{"compound": "ZnO (zinc oxide)", "system": "S(O)–v(Zn) center, q = -2, point group Cs", "method": "RPBE at r2SCAN's lattice", "interatomic distance d_S–Zn from the defect S, averaged over 3 adjacent Zn atoms [Å]": 2.239}